DFT results

formula & symmetry & system & theory & E_vac − EF [eV] \\
\hline
Ge2Pd13 (212) surface & P-1, triclinic & - & RPBE & 4.83 \\
C2SnTi3 MAX phase (10-10) surface & P63/mmc, hexagonal & - & DFT-r2SCAN & 3.90 \\
In2NSr6 (331) surface & Fm-3m, cubic & - & DFT-r2SCAN & 2.92 \\
CsCuNdTe3 (010) surface & Cmcm, orthorhombic & - & DFT-r2SCAN & 2.75 \\
Fe7Co2 & P-3m1 & (01-12) surface & DFT-r2SCAN & 4.37 \\
As4Au2Sr (013) surface & Fddd, orthorhombic & - & DFT-r2SCAN & 4.31 \\
inverse perovskite OSnSr3 (211) surface & - & - & DFT-r2SCAN & 2.15 \\
Hf2InPd2 (201) surface & P4/mbm, tetragonal & - & DFT-r2SCAN & 4.00 \\
Al3IrZr2 (01-15) surface & R-3m, rhombohedral & - & DFT-r2SCAN & 3.98 \\
Ge2Rh2Y (103) surface & I4/mmm, tetragonal & - & DFT-PBEsol & 4.40 \\
Y2TlPb3 & Cmmm & (111) surface & DFT-r2SCAN & 3.71 \\
HfTe5 (010) surface & Cmcm, orthorhombic & - & vdW-DF3-opt2 & 4.73 \\